DFT results

Formula  Space group  Case  Theory  Result
LaYAl<sub>2</sub>O<sub>6</sub>  P4/mmm  shear strain of +0.75% between the [110] and [001] directions  vdW-DF-cx  theoretical band gap E<sub>g</sub> 3.06 eV
ordered Cd<sub>0.5</sub>Zn<sub>0.5</sub>Se  P3m1  -  DFT (PBE)  lowest optical phonon frequency at Γ (imaginary shown as negative) 41.46 1/cm